Computed values

| Crystal | Space group | Theory | Elastic constant C33 [GPa] | Elastic constant C44 [GPa] | Elastic constant C66 [GPa] |
|---|---|---|---|---|---|
| alpha-BeH2 | Ibam | r2SCAN0 | 97.2 | 34.1 | 25.6 |